Simulation summary

H₂Se adsorbed at the bare (1̄11) face of monoclinic ZrO₂, adsorbed as the whole molecule, 0.75 per square nanometre
functional: RPBE-D3//r2SCAN+rVV10
remark: not checked against measurements; at best metastable, as a reacted form is lower in r2SCAN+rVV10
adsorption energy E_ads (negative = exothermic): -0.51 eV

O vacancy with 2 of its neighboring O swapped for 2 N, near the a-HfO₂/a-SiO₂ interface, within non-crystalline HfO₂, 0.3 Å from interface no. 1
functional: HSE06
remark: one site in one model; this method missed its lab check
isotropic Si-29 hyperfine coupling constant of the atom with the largest spin density, charge state -1: -422.2 MHz